Computed values

With GGA-PBEsol, we obtain for a Ti_Sn center in rutile SnO₂ (neutral) a Ti–O distance to the 4 nearest O neighbors of 1.98 Å, a spring constant along the Ti–O axis for each of the 4 nearest O atoms of 3.0 eV/Å², an interatomic distance r between Ti and its 5th–6th closest O atoms of 2.00 Å and a Ti–O stretching force constant for the 5th to 6th nearest O atoms of 1.8 eV/Å².